formula; symmetry; method; remark; formation enthalpy [eV/atom]
NbMoS4; Pmmn; HSE06+D3(BJ); doubtful: it includes the strain energy of another functional's geometry; -1.13
ZnSbTe2Cl; C2/m, #12; PET-MAD-S 1.6 (machine-learned potential); -; -0.47
CaPtGe; P21/c; DFT-HSE06; doubtful: it includes the strain energy of another functional's geometry; -0.98
InZnHf2; P4/mmm, #123; r²SCAN+SOC; doubtful: it includes the strain energy of another functional's geometry; -0.21